{"compound": "α-Al2O3", "space_group": "R-3c", "system": "C on O's site, net spin 1 μB at charge +1 and 2 μB at charge 0", "method": "HSE06", "remark": "one charge is never the lowest (negative U); a lower electronic state was found; such values missed their lab check", "Franck–Condon shift d_FC in charge state +1, from the geometry of charge state 0 [eV]": 1.86, "Franck–Condon shift d_FC in charge state 0, from the geometry of charge state +1 [eV]": 4.98}
{"compound": "thermal ALD of CoSi2 on Co/Si-terminated CoSi2(110) from CoCp(CO)2, then SiH2I2", "system": "doses: 10 Pa for 2 s then 100 Pa for 10 s, with 5 s purges", "method": "a mean-field microkinetic model on RPBE//rev-vdW-DF2 (worse than guessing on published processes)", "remark": "this model missed its lab check; the precursor already loosens a ligand as it lands; the model has no sink for the precursor's carbon, so any that stays limits growth; no growth of CoSi2, with solid C favoured; that may be false, as this functional puts deposition too far uphill; not yet steady", "net areal density of Co atoms added per cycle at 300 °C [atoms/nm²]": 0.020, "net areal density of Si atoms added per cycle at 300 °C [atoms/nm²]": 0.040}
{"compound": "bare Ru(0001)", "system": "band of the Zn-C stretch of CH2 bonded to C and Zn (one mode per cell) at the reacting site after the step ZnEt2 → ZnEt* + Et*, 1.0 nm² cell", "method": "PBEsol", "remark": "the product may have lower forms", "average length of the stretching bonds [Å]": 1.957}
{"compound": "IrO2", "space_group": "P4_2/mnm", "system": "vacancy-mediated La diffusion, substituting for Ir, as a complex with a vacant Ir site", "method": "PBEsol on r2SCAN geometries", "remark": "the same calculation in r2SCAN missed its lab check; a structure wasn't relaxed in its final electronic state", "E_a for diffusion at constant c_v [eV]": 3.47}
{"compound": "the reaction Rh(acac)3* → Rh(CH3C(O)CHC(CH2)O)(acac)2* + H* on Rh(211) precovered with 5.6 CO per nm²", "system": "1.78 nm² cell, acac: acetylacetonate", "method": "rev-vdW-DF2", "C-H separation at the saddle point for the dissociating bond [Å]": 1.45, "magnitude of the TS imaginary frequency with the slab atoms held fixed [cm^-1]": 773, "net Bader charge of the adsorbate at the transition state [e]": 0.35, "ZPE correction to the forward barrier [eV]": -0.11}
{"compound": "Re at the coincidence boundary between Mo (110) and Ti (0001)", "system": "one impurity atom per 1.05 nm², near-coincidence match of 15:14 surface cells, in-plane rotation 0.4°, misfit accommodated by straining the titanium 1.4% and -0.6%", "method": "RPBE", "remark": "the same calculation in r2SCAN missed its lab check; an idealized interface, with no sites tried inside the Ti; the partner has distorted; a lower, rearranged form isn't counted; may depend strongly on the coverage; the host has moments that may be an artifact", "Rice-Wang embrittlement energy per solute atom, signed negative for embrittlers and positive for cohesion enhancers, solute ending up on the Mo fracture surface [eV]": 1.22}
{"compound": "GaN", "system": "Ca atom occupying a Ga lattice site adjacent to the F interstitial, most stable configuration of each charge state", "method": "r²SCAN", "remark": "not checked against measurements", "(1-/2-) defect level above the top of the valence band [eV]": 0.91, "shift per unit pressure of the (-1/-2) defect level measured from the valence band edge, E_T − E_V [meV/GPa]": 8, "pressure coefficient of the energy separation from the (-1/-2) level up to the CBM [meV/GPa]": 28}
{"compound": "diffusion of the pair of substitutional Cu and a vacancy on Si sites in bulk tetragonal WSi2", "method": "RPBE", "remark": "the same calculation in r2SCAN missed its lab check", "barrier to migration [eV]": 0.55}
{"compound": "(101)-oriented SiO2 in the alpha-cristobalite phase with 4.9 surface Cl atoms per nm²", "system": "etch step (*O)3SiCl + Cl2(g) → (*O)2SiCl2 + *OCl (Cl2 breaking the Si-O back bond), in-plane cell area of 1.63 nm²", "method": "RPBE//r2SCAN+rVV10", "remark": "r2SCAN+rVV10 missed its lab check on barriers; a lower path may exist", "E_a (from the adsorbed state) [eV]": 3.18, "TS energy relative to isolated reactants [eV]": 3.43, "E_a,rev [eV]": 0.31, "overall energy barrier (largest rise from any state to a later one) [eV]": 3.43}
{"compound": "excess In atom in non-crystalline Ta39Al14N47", "system": "relaxed from the largest voids, site-averaged", "method": "r²SCAN", "remark": "this method missed its lab check; a learned potential made the glass; other atoms move most in some hops; single hops understate the barrier to diffusion", "smallest single-jump activation barrier [eV]": 1.88, "E_sol at the saddle point of the easiest hop, referenced to bulk In [eV]": 4.77}
{"compound": "monoclinic HfO2(-111) after fluorination to a coverage of 18.3 F/nm²", "system": "one impact of a neutral 50 eV Ar atom, perpendicular impact 0.1 Å from the topmost atom (F), trajectory 0.08 Å from F at +1.8 Å relative to the top and 0.69 Å from Hf at the top, substrate T = 0 K", "method": "r2SCAN molecular dynamics", "remark": "one trajectory, not a mean", "kinetic energy of all atoms neither sputtered nor reflected at the end of the run (529 fs) [eV]": 4.01, "ΔE_pot(t_end = 529 fs) [eV]": 12.81, "energy lost to the surrounding solid (modeled as damping) by the end of the simulation at 529 fs [eV]": 14.03}
{"compound": "a-AlN", "system": "reaction Al-N + CH3OH → Al-OCH3 + H-N of one molecule with one Al-N bond, mean from a sample of 3 typical bonds", "method": "PBE0-D3(BJ) on r2SCAN+rVV10 geometries", "remark": "the same calculation in r2SCAN+rVV10 missed its lab check on reaction energies; a learned potential made the glass; the search is unsure in glasses with a metal; many such bonds gave no path; at some sites the attacked bond doesn't fully break", "energy change on reaction, starting from the free gas and the gas-free glass (negative when favoured) [eV]": 4.15}
{"compound": "gas-phase oxidative addition Rh(C2H4)2(acac) + CH3CH2I → Rh(C2H4)2(C2H5)(acac)I", "system": "acac: acetylacetonate", "method": "r2SCAN-D4//ωB97X-D3(BJ)", "remark": "the same calculation in ωB97M-V missed its lab check on activation energies; backside and radical paths weren't searched", "298 K activation enthalpy for the singlet channel measured from the separated-reactant asymptote [kJ mol⁻¹]": 112.5}
{"compound": "amorphous In-Ga-Zn-O (In:Ga:Zn = 2:1:2)", "system": "O atom (bonded to 3 In and 1 Zn; 3.72 Å from the defect) at an O vacancy holding one H (charge -1; as H on metal; the missing O was bonded to 2 In and 2 Zn; nearest metals In at 2.0 Å, Zn at 2.0 Å, In at 2.1 Å, Zn at 2.3 Å and Ga at 3.4 Å)", "method": "r²SCAN", "remark": "such values missed their lab check; a learned potential made the glass; it may ionize in a larger cell; metals trap two of the electrons, and in HSE06 such forms are almost never as stable as charge +1", "NQCC C_Q for ¹⁷O [MHz]": 2.28, "η (EFG)": 0.80}
{"compound": "SnSSe(Se-Sn-S)/ZrSe2 in AbC BcA stacking, SnSSe on top and its atoms listed from the bottom", "system": "stacking sequence read from the bottom up, capital letters denote anions, lattice-matched by strain", "method": "LDA", "remark": "not checked against measurements; rough, as the gap is nearly or fully closed", "stacking energy relative to AbC AbC [meV per unit cell]": 28.79, "spacing of the atomic planes bounding the van der Waals gap [Å]": 2.947, "electrostatic potential jump from the vacuum below to the vacuum above [mV]": -401.5, "interlayer shear mode of rigid layers [cm^-1]": 12.3, "interlayer breathing mode frequency in the rigid-layer approximation [cm^-1]": 33.0}
{"compound": "adsorbate-free wurtzite-type ZnO(10-10)", "system": "Cl atom (bonded to 2 Zn of the surface) of reacted SiMe3Cl (split into C3H9Si (on O) and Cl (on Zn)), θ = 0.75 nm⁻²", "method": "r2SCAN ΔSCF on r2SCAN+rVV10 geometries", "remark": "not checked against measurements; other products may be lower", "Cl 2p3/2 binding energy shift relative to Cl bonded to Si in gas-phase trimethylchlorosilane [eV]": -1.60, "initial-state part of the Cl 2p3/2 shift (relative to Cl bonded to Si in gaseous SiMe3Cl) [eV]": 0.13, "final-state (screening) part of the Cl 2p3/2 shift (relative to Cl bonded to Si in gaseous SiMe3Cl) [eV]": -1.73}